First-principles data

CuSrAs (P63/mmc) was studied in LDA (remark: without LO-TO splitting), where its maximum zone-center phonon frequency (no LO-TO splitting) equals 219 1/cm. BaMgAl3 (I-4m2) was studied in optB88-vdW (remark: without LO-TO splitting), where its maximum zone-center phonon frequency (no LO-TO splitting) equals 311 1/cm. Within HSE06, AlIn3P2Sb2 (Pmm2) (at the lattice parameters of In3AlP2As2) is found to have a calculated energy band gap of 1.14 eV. Within HSE06, W2V3 (Fmmm) (on the lattice of Ta2V3) is found to have a calculated energy band gap of 0.00 eV. Within PBEsol, AuGeBi (P3m1) is found to have a lowest Γ-point phonon frequency excluding acoustic modes (imaginary reported as negative) of 77.07 1/cm. Within r²SCAN, Ag2PdZr (I4/mmm) is found to have a N(E) within ~0.2 eV of EF of 0.656 states/eV per atom, an average Fermi velocity of 3.296 10⁵ m/s, a directionally averaged bare plasma frequency of 3.928 eV, an in-plane Drude plasma frequency of 4.561 eV, a c-axis unscreened plasma energy of 2.161 eV and a directionally averaged resistivity–mean free path product of 15.76 10⁻¹⁶ Ω m². Within PBEsol, NiRh2Ga3 (P4/mmm) is found to have a lowest Γ-point phonon frequency excluding acoustic modes (imaginary reported as negative) of 81.68 1/cm, a phonon-induced electrical resistivity parallel to the basal plane at 300 K of 24.00 μΩ-cm, a c-axis ρe-ph at 300 K of 31.56 μΩ-cm, an electron-phonon coupling constant λ of 0.523 and a mean free path of electrons at 300 K of 7.203 nm. Mo2V3TiC3 (P3m1) was studied in HSE06, where its calculated energy band gap equals 0.00 eV.